Computed values

formula, case, functional, calculated smallest direct gap [eV]
CuAu-ordered Ga₀.₅Al₀.₅As, "-2.25% biaxial strain in the (100) plane, other dimensions held", DD-r²SCANH, 1.944